Computed values

Task: estimate the r2SCAN+rVV10 result for La<sub>7</sub>SbSe<sub>5</sub> in Cmcm, No. 63.
Answer: cell volume per atom 29.9 Å³/atom